Calculated properties

HSE06 ΔSCF on r²SCAN+rVV10 geometries predicts that a surface Mg atom (bonded to 5 O, and to Cl of the adsorbate; 0.1 Å above the adsorbate-free surface's top heavy atom; one of 3 alike) beside intact adsorbed BCl3 on bare MgO(100) (coverage 0.71 per nm²) (remark: its lab check passed, but had no case like this; a bond of the surface opens) has a Mg 2p3/2 core-level shift with respect to the substrate line of 0.98 eV.